Relaxed structures from a DFT study of Fe on Ga's site next to Hf on Ga's site in Ga2O3 (C2/m)

They can include metastable forms and reference structures, such as a clean host or a free molecule. Learned potentials proposed many of the starting structures, and made any amorphous part.

A periodic cell (FeGa66HfO102, net moment 4 μB), relaxed in r2SCAN:
170
Lattice="-3.3555 -4.5596 -11.2827 -1.3864 -12.1589 5.6413 -10.8701 6.0794 -5.6413" pbc="T T T"
Ga -13.532 -1.52 -15.258
Ga -13.518 1.52 -15.257
O -13.06 -4.561 -13.495
O -13.052 -1.525 -13.491
O -13.059 1.52 -13.484
Ga -10.191 -3.044 -12.952
Ga -10.185 -0.006 -12.943
O -9.187 -4.558 -12.655
O -9.196 -1.53 -12.657
Ga -13.414 -6.079 -12.336
Ga -13.425 -3.041 -12.338
Ga -13.404 -0.006 -12.332
O -11.519 -6.078 -11.655
O -11.528 -3.044 -11.65
O -5.384 -4.556 -11.638
O -11.526 -0.004 -11.643
O -7.429 -6.076 -10.975
O -13.578 -7.605 -10.936
O -13.59 -4.558 -10.938
O -7.442 -3.049 -10.936
O -13.582 -1.524 -10.931
Ga -11.693 -7.617 -10.251
Ga -11.705 -4.554 -10.264
Ga -11.701 -1.51 -10.251
Ga -11.691 -10.648 -10.23
Ga -5.553 -6.078 -10.23
Ga -5.544 -3.037 -10.241
Ga -11.692 1.521 -10.234
O -9.788 -7.629 -9.929
O -3.643 -6.075 -9.909
O -9.795 -4.553 -9.909
O -9.796 -1.505 -9.921
O -9.794 1.516 -9.897
Ga -8.807 -6.101 -9.75
Ga -8.801 -3.018 -9.681
Ga -8.773 -9.144 -9.61
Ga -8.785 0.007 -9.628
O -12.054 -12.166 -9.071
O -12.059 -9.13 -9.086
O -5.895 -7.594 -9.077
O -12.081 -6.08 -9.127
O -5.885 -4.548 -9.075
O -12.066 -3.033 -9.103
O -5.906 -1.526 -9.078
O -12.058 0 -9.08
O -12.047 3.041 -9.075
O -8.216 -6.047 -8.032
O -8.26 -9.226 -7.883
O -8.341 -2.971 -7.894
O -8.326 0.018 -7.851
O -8.316 -12.183 -7.841
Ga -5.442 -13.679 -7.3
Ga -5.451 -10.641 -7.304
Ga -11.579 -9.126 -7.312
Ga -5.466 -7.601 -7.289
Ga -11.701 -6.116 -7.347
Ga -5.369 -4.555 -7.314
Ga -11.654 -3.009 -7.328
Ga -5.444 -1.517 -7.309
Ga -11.582 0.006 -7.309
Ga -11.571 3.041 -7.305
O -10.648 -7.575 -7.058
O -10.7 -4.574 -7.063
O -4.448 -12.161 -7.025
O -10.588 -10.645 -7.018
O -4.46 -9.119 -7.023
O -4.434 -6.094 -7.02
O -4.424 -3.018 -7.018
O -10.598 -1.528 -7.029
O -10.583 1.519 -7.018
O -10.577 4.559 -7.017
Ga -8.666 -13.684 -6.687
Ga -8.663 -10.644 -6.686
Fe -8.696 -7.619 -6.687
Hf -8.688 -4.641 -6.741
Ga -2.521 -3.034 -6.686
Ga -8.685 -1.469 -6.68
Ga -8.674 1.536 -6.69
O -6.772 -13.691 -5.995
O -6.758 -10.668 -5.984
O -12.908 -9.125 -5.993
O -12.94 -6.074 -5.978
O -6.705 -4.54 -5.999
O -6.784 -1.52 -6.008
O -6.784 1.518 -5.997
O -6.744 -7.574 -5.943
O -8.833 -12.19 -5.28
O -2.706 -4.559 -5.287
O -8.834 -2.99 -5.268
O -2.702 -1.518 -5.283
O -8.842 0.008 -5.287
O -8.84 3.038 -5.28
O -8.821 -9.233 -5.241
O -8.822 -5.998 -5.16
Ga -6.939 -12.162 -4.594
Ga -6.957 -9.131 -4.594
Ga -13.071 -7.604 -4.588
Ga -6.919 -3.023 -4.579
Ga -6.945 0.009 -4.601
Ga -6.953 3.04 -4.588
Ga -6.915 -6.114 -4.535
O -5.02 -15.196 -4.263
O -5.025 -12.169 -4.257
O -11.157 -7.609 -4.272
O -11.165 -4.552 -4.283
O -5.019 -3.032 -4.267
O -11.168 -1.518 -4.276
O -5.038 0.002 -4.265
O -11.166 1.522 -4.273
O -5.036 -9.126 -4.249
O -5.014 -6.083 -4.243
Ga -4.026 -13.68 -3.971
Ga -4.044 -10.644 -3.973
Ga -10.16 -9.134 -3.979
Ga -4.035 -7.612 -3.972
Ga -4.031 -4.557 -3.977
Ga -10.179 -3.029 -3.967
Ga -4.034 -1.511 -3.986
Ga -10.181 0.003 -3.981
Ga -10.203 -6.083 -3.931
O -7.279 -10.658 -3.423
O -7.304 -7.62 -3.404
O -7.253 -4.547 -3.433
O -7.291 -1.508 -3.442
O -7.305 1.516 -3.439
O -3.545 -13.668 -2.2
O -3.565 -10.64 -2.196
O -9.71 -9.113 -2.199
O -3.566 -7.607 -2.196
O -9.706 -6.08 -2.179
O -3.564 -4.56 -2.207
O -9.696 -3.042 -2.206
O -3.552 -1.517 -2.222
O -3.566 1.518 -2.21
Ga -6.831 -10.641 -1.656
Ga -6.815 -4.552 -1.651
Ga -6.827 -1.515 -1.673
Ga -6.829 -7.603 -1.638
O -5.839 -12.161 -1.363
O -5.84 -9.124 -1.356
O -5.832 -6.08 -1.378
O -11.96 -4.559 -1.382
O -5.825 -3.027 -1.379
Ga -3.907 -3.04 -1.064
Ga -3.909 -0.002 -1.069
Ga -3.944 -12.157 -1.032
Ga -3.941 -9.119 -1.034
Ga -10.058 -7.602 -1.034
Ga -3.924 -6.078 -1.043
Ga -10.055 -4.558 -1.037
O -2.04 -6.081 -0.36
O -8.165 -4.561 -0.365
O -2.03 -3.037 -0.358
O -2.058 -9.112 -0.346
O -8.171 -7.606 -0.347
O -4.091 -4.554 0.349
O -4.103 -10.634 0.368
O -4.101 -7.595 0.367
O -10.22 -6.083 0.363
Ga -2.214 -10.636 1.059
Ga -2.212 -7.596 1.052
Ga -2.209 -4.556 1.052
O -6.433 -9.118 1.382
O -6.435 -6.092 1.355
Ga -5.44 -10.633 1.666
Ga -5.436 -7.598 1.675
O -2.543 -12.161 2.212
O -2.556 -9.119 2.21
O -2.54 -6.082 2.201
Ga -2.083 -12.159 3.986
